DFT results

* O vacancy with 2 N replacing 2 neighboring O near the a-SiO2/a-InGaZnO4 interface (model 2), 6.6 angstroms inside the InGaZnO4 (amorphous) from interface 1: HISS (remark: one site in one model; shallow levels aren't counted; involves a charge at which two N have bonded as N2 or its anion; the defect moves or rebonds away from this site; includes a wider rearrangement of the stack) preferred charge state for a Fermi level at the valence band top of amorphous InGaZnO4 6 e
* In_Hf point defect close to the interface of amorphous HfO2 on amorphous InGaZnO4, distance to interface 1 = 2.1 Å, in a-HfO2, O coordination number 7: HSE06 (remark: one site in one model; shallow levels aren't counted) preferred charge state for a Fermi level at the valence band top of amorphous InGaZnO4 1 e, stable charge q with the Fermi energy at the amorphous InGaZnO4 conduction-band edge -1 e
* Zn_Al point defect close to the interface of amorphous Al2O3 on amorphous InGaZnO4, distance to interface 2 = 1.3 Å, in a-Al2O3, O coordination number 4: HISS (remark: one site in one model; shallow levels aren't counted) preferred charge state for a Fermi level at the valence band top of amorphous InGaZnO4 0.00 e, stable charge q with the Fermi energy at the amorphous InGaZnO4 conduction-band edge -1 e